Calculated properties

a Si vacancy with added 2 H near the interface of SiO2 on 4H-SiC(11-20) (4H-SiC side, 2.3 Å from interface no. 1) was studied in TASK (remark: one site in one model; the same calculation in HSE06 missed its lab check), where its transition level above valence band of 4H-SiC (-1/-2) equals 2.01 eV.